Simulation summary

Crystal, Case, Method, Remark, "net GPC (Ir, 200 °C) [atoms/nm²]"
Ir(EtCp)(COD)/N2O thermal ALD process for Ir on Ir(111), "doses: 10 Pa for 2 s then 100 Pa for 10 s, with 5 s purges, cod: 1,5-cyclooctadiene", a mean-field microkinetic model on optB88-vdW//rev-vdW-DF2 (worse than guessing on published processes), "this model missed its lab check; the model has no sink for the precursor's carbon, so any that stays limits growth; no growth of Ir, with solid C favoured; that may be false, as this functional puts deposition too far uphill", 0.00